{"compound": "hydroxylated α-cristobalite SiO2(101) with 4.9 single silanols per nm²", "system": "reaction O-Hf(NEt2)3* + H2O + H2O → O-Hf(NEt2)2(OH)* + HNEt2 + H2O (co-reactant's ligand exchange; following O-H* + Hf(NEt2)4 → O-Hf(NEt2)3* + HNEt2; the grafted Hf is bonded to one O and one OH of the surface), 1.63 nm² cell", "method": "r²SCAN+rVV10", "lower bound on the transition state's imaginary frequency [cm-1]": 114}
{"compound": "a-InGaZnO4", "system": "In atom (bonded to 6 O; 2.23 Å from the defect) at an O vacancy (charge +2; the missing O was bonded to 3 In and 1 Zn; nearest metals In at 2.2 Å, Zn at 2.3 Å, In at 2.4 Å, In at 2.6 Å and Ga at 3.1 Å)", "method": "DFT-r2SCAN", "remark": "not checked against measurements; a learned potential made the glass; without the cell's charged background, about 0.2 eV higher per unit of positive charge; with the core hole its sign may differ", "initial-state In 1s binding-energy shift (relative to its element's mean in the defect-free film) [eV]": 0.96, "initial-state In 1s binding-energy shift (relative to the same atom without the defect) [eV]": 0.55}